{"formula": "SiO2", "sg": "P6_322", "case": "-0.8% uniaxial strain along [0001]", "xc": "HSE06", "remark": "doubtful", "harmonic average of the effective mass of holes over crystal directions [m0]": 1.575}
{"formula": "Pb5STe4", "sg": "R-3m", "case": "+2.25% biaxial strain in the (11-20) plane, other dimensions held", "xc": "r2SCAN", "harmonic average of the effective mass of holes over crystal directions [m0]": 0.165, "E_strained − E_unstrained [meV per atom]": 10.16, "⟨σ_∥⟩ (tension positive) [GPa]": 2.101}
{"formula": "C8H12", "sg": "C2/c", "case": "at 4 GPa", "xc": "rVV10", "harmonic average of the effective mass of holes over crystal directions [m0]": 4.312}
{"formula": "Rb2LiNF6", "sg": "Fm-3m", "xc": "SCAN+rVV10", "remark": "doubtful", "harmonic average of the effective mass of holes over crystal directions [m0]": 3.568}
{"formula": "C3Br6", "sg": "P-1", "xc": "rVV10", "remark": "doubtful", "harmonic average of the effective mass of holes over crystal directions [m0]": 2.275}
{"formula": "KAg3HfTe4", "sg": "P-43m", "xc": "r2SCAN", "harmonic average of the effective mass of holes over crystal directions [m0]": 0.558, "elastic stiffness c11 [GPa]": 37.43, "elastic stiffness c12 [GPa]": 22.04, "elastic stiffness c44 [GPa]": -2.84}
{"formula": "thortveitite-type Mg2As2O7", "sg": "C2/m", "case": "+2% uniaxial strain along [010]", "xc": "r²SCAN+rVV10", "harmonic average of the effective mass of holes over crystal directions [m0]": 1.404, "median photon energy of the optical transitions [eV]": 11.16, "E_strained − E_unstrained [meV per atom]": 1.423, "stress along the uniaxial loading direction (positive for tension) [GPa]": 2.227}
{"formula": "Cs2ZnClI3", "sg": "Immm", "xc": "rSCAN", "harmonic average of the effective mass of holes over crystal directions [m0]": 4.068}
{"formula": "CsAsCl6", "sg": "F-43m", "case": "on the lattice of CsVCl6", "xc": "WC", "remark": "doubtful", "harmonic average of the effective mass of holes over crystal directions [m0]": 2.984}
{"formula": "Sc2InGa2N5", "sg": "I4mm", "xc": "PBEsol", "remark": "doubtful: the gap is so narrow that the bands may be inverted", "harmonic average of the effective mass of holes over crystal directions [m0]": 0.644}
{"formula": "HfZr2Pt4Bi4", "sg": "Aem2", "xc": "PBEsol", "remark": "doubtful: the gap is so narrow that the bands may be inverted", "harmonic average of the effective mass of holes over crystal directions [m0]": 0.362}
{"formula": "Rb3K2AgSb2", "sg": "R-3m", "xc": "PBEsol", "remark": "doubtful", "harmonic average of the effective mass of holes over crystal directions [m0]": 0.977}